- nickel germanide Ni5Ge in C2/m, no. 12, (100) surface, 7.4 Å film: r2SCAN net spin moment 0.4 μB per atom
- ZrCoCu2 intermetallic in I4/mmm, no. 139, (100) surface, 5.4 Å film: HSE06 net spin moment 0.2 μB per atom
- Heusler GaCo2Nb, (110) surface, 6.2 Å film: PBEsol net spin moment 0.0 μB per atom
- Zr2Co3Al intermetallic in P63/mmc, no. 194, (10-10) surface, 4.4 Å film: HSE06 net spin moment 1.0 μB per atom